SnO2 (P42/mnm), rutile-type structure, in tension along [001], other stresses relaxed | r²SCAN (remark: not checked against measurements; in r2SCAN an instability sets in before the peak) | engineering tensile strain at peak stress: 27.5 %
MgAl₂O₄ (magnesium aluminate) (Fd3̄m, no. 227), spinel structure, uniaxial tension along [100], other stresses relaxed | PBEsol (remark: not checked against measurements; in r2SCAN an instability sets in before the peak) | engineering tensile strain at peak stress: 22.5 %